Simulation summary

Calculations on the O interstitial in β-Si3N4 (charge -1, spin 1/2, about Cs symmetry, nucleus: N with 3 Si at 1.72 to 1.79 Å, 2.18 Å from the atom with the most spin) with HSE06 (remark: this charge is never the stable one) yield a ¹⁴N Fermi contact hyperfine constant of 10.8 MHz, a dipolar hyperfine coupling T of ¹⁴N (A∥ = A_iso + 2T) of 10.8 MHz, a C_Q(¹⁴N) of -1.40 MHz, an EFG asymmetry parameter η of 0.35, an integrated spin magnetization in the atom's Voronoi volume of 0.181 electrons and a net s-electron spin within the atom's projector augmented-wave sphere of 0.006 electrons.